Task: estimate the ωB97X-D3(BJ) result for the Al(CH3)(NH2)2 + NH3 → Al(NH2)3 + CH4 protolysis transition state in the gas phase (via the spin-singlet route).
Answer: length of the forming H–C bond 1.44 Å and Mayer bond order of the forming H-C bond 0.43

Q: What does ωB97X-D3(BJ) give for the entrance-channel complex of the gas-phase Al(C2H5)2(NH2) + NH3 → Al(C2H5)(NH2)2 + C2H6 protolysis (singlet state)?
A: The H–C separation for the bond created by the reaction is 3.11 Å and the Mayer bond order of the new H–C bond made by the reaction is 0.00.

Q: What does ωB97X-D3(BJ) give for the AlH2(C2H5) + H2 → AlH3 + C2H6 protolysis transition state in the gas phase (via the spin-singlet route)?
A: The length of the forming H–C bond is 1.49 Å and the Mayer bond order of the forming H-C bond is 0.27.

Q: What does ωB97X-D3(BJ) give for the transition state of the gas-phase reaction Ru(C2H5)Cp(CO)2 + Si(NH2)(OSiH3)3 → Ru(NHSi(OSiH3)3)Cp(CO)2 + C2H6 (singlet path, step 2 of 3; second reactant: a molecular model of an amino group on oxide; surface modeled: silicon oxynitride)?
A: The H–C separation for the bond created by the reaction is 1.10 Å and the Mayer bond order of the new H–C bond made by the reaction is 0.96.

Task: estimate the ωB97X-D3(BJ) result for the transition state of the gas-phase protolysis InCp + N2H4 → In(NH2NH) + CpH (via the spin-singlet route).
Answer: length of the forming H–C bond 1.27 Å and Mayer bond order of the forming H-C bond 0.64

Task: estimate the ωB97X-D3(BJ) result for the transition state of the gas-phase protolysis NbH3Cp2 + N2H4 → NbH3(NH2NH)Cp + CpH (via the spin-singlet route).
Answer: length of the forming H–C bond 1.31 Å and Mayer bond order of the forming H-C bond 0.58

Q: What does ωB97X-D3(BJ) give for the entrance-channel complex of the gas-phase W(CH3)6 + N2H4 → W(NH2NH)(CH3)5 + CH4 protolysis (singlet state)?
A: The H–C separation for the bond created by the reaction is 2.44 Å and the Mayer bond order of the new H–C bond made by the reaction is 0.00.

Q: What does ωB97X-D3(BJ) give for the product complex of the gas-phase silylation Rh(MeCp)(chd) + SiH4 → Rh(SiH3)(chd) + MeCpH (singlet; MeCpH: 1-methylcyclopentadiene, chd: 1,3-cyclohexadiene)?
A: The H–C separation for the bond created by the reaction is 1.10 Å and the Mayer bond order of the new H–C bond made by the reaction is 0.94.

Q: What does ωB97X-D3(BJ) give for the Si(CH3)(OCH3)3 + CH3OH → Si(OCH3)4 + CH4 protolysis transition state in the gas phase (via the spin-singlet route)?
A: The length of the forming H–C bond is 1.35 Å and the Mayer bond order of the forming H-C bond is 0.47.

Task: estimate the ωB97X-D3(BJ) result for the transition state of the gas-phase protolysis MoH2(EtCp)2 + N2H4 → MoH2(NH2NH)(EtCp) + EtCpH (singlet path; EtCpH: 1-ethylcyclopentadiene).
Answer: length of the forming H–C bond 1.35 Å and Mayer bond order of the forming H-C bond 0.54

Q: What does ωB97X-D3(BJ) give for the transition state of the gas-phase protolysis TaCp(CO)4 + HCl → TaCl(CO)4 + CpH (singlet path)?
A: The length of the forming H–C bond is 1.22 Å and the Mayer bond order of the forming H-C bond is 0.63.

Task: estimate the ωB97X-D3(BJ) result for the entrance-channel complex of the gas-phase Si(CH3)4 + HI → SiI(CH3)3 + CH4 protolysis (singlet state).
Answer: H–C separation for the bond created by the reaction 3.17 Å and Mayer bond order of the new H–C bond made by the reaction 0.00

Task: estimate the ωB97X-D3(BJ) result for the entrance-channel complex of the gas-phase Ta(CH3)2(NH2)Cl2 + NH3 → Ta(CH3)(NH2)2Cl2 + CH4 protolysis (singlet state).
Answer: H–C separation for the bond created by the reaction 2.61 Å and Mayer bond order of the new H–C bond made by the reaction 0.00